With r2SCAN on HSE06 geometries, we obtain for interstitial Pt in diamond cubic Si [Fd-3m] (charge +1, spin 1/2, about C2h symmetry, nucleus: Si with 4 Si at 2.35 to 2.37 Å, 3.75 Å from the atom with the most spin, mean of 4 alike) (remark: probably depends on the cell's size) an atomic spin population (Voronoi partitioning) of 0.011 electrons.